Simulation summary

the IrF$_{3}$ (11$\bar{2}$0) surface [R$\bar{3}$c, #167] (7.4 Å slab) was studied in HISS+SOC (remark: doubtful: it includes the strain energy of another functional's geometry), where its E$_{surf}$ equals 1.31 J/m2.

the Ti$_{5}$NbCo$_{6}$ (010) surface [Immm, #71] (9.7 Å slab) was studied in r2SCAN meta-GGA, where its E$_{surf}$ equals 2.94 J/m2.